DFT results

formula  space group  method  atomic volume [Å³/atom]
copper gallium silicide CuGa2Si2  R-3m  r²SCAN  16.1
MgInO2  P3  r²SCAN  12.5